formula & space group & method & electrical resistivity at 300 K [μΩ·cm] \\
\hline
La₂C₂I & C2/m & r2SCAN & 62 \\
ZrSiTe & P4/nmm & PBEsol & 22 \\
Th₂CP & R3̄m & r2SCAN & 47 \\
K3Cu2S3 & P-62m & r2SCAN & 68 \\
ThBeGe & P-6m2 & r2SCAN & 16 \\
Zr₂N & P4₂/mnm & r2SCAN & 28 \\
Pd₂RhScH₂ & C2 & r2SCAN & 19 \\
Ti2SiC & P63/mmc & PBEsol & 14 \\
RbAuCd4As2 & R-3m & PBEsol & 15 \\
Ga₂Zr & Imma & r2SCAN & 20 \\
half-Heusler BiNiMg & - & PBEsol & 10 \\
BaCdSi & P63/mmc & PBEsol & 82 \\
InAuY & P6̄2m & r2SCAN & 37 \\
PtZn2 & P4/mmm & PBEsol & 5 \\
CuBaGe & P6₃/mmc & PBEsol & 35 \\
HfSe & P6₃/mmc & PBEsol & 24 \\
ThB2 & P6/mmm & PBEsol & 12 \\
Ta₂CAs & P6₃/mmc & PBEsol & 15 \\
ThAl2 & P6/mmm & r2SCAN & 19 \\
Ta₂Te & P4/nmm & r2SCAN & 243 \\
Na4AlGe & P4/nmm & r2SCAN & 13 \\
SnLu₃C & Pm3̄m & PBEsol & 26 \\
NiCaSi₃ & I4mm & r2SCAN & 19 \\
BiAg₃Mg₄ & P4/mmm & PBEsol & 12 \\
Ag₇Mg & I4/mmm & PBEsol & 3 \\
Pt5CdP & P4/mmm & PBEsol & 15 \\
Ga₃Yb & P6₃/mmc & r2SCAN & 23 \\
L10 GaTi & - & PBEsol & 16 \\
Sc2TlC & P63/mmc & r2SCAN & 14 \\
AgMg₂Li & Fm3̄m & PBEsol & 5 \\
RbRuAs & P4/nmm & r2SCAN & 35 \\
TaScC₂ & R3̄m & PBEsol & 16 \\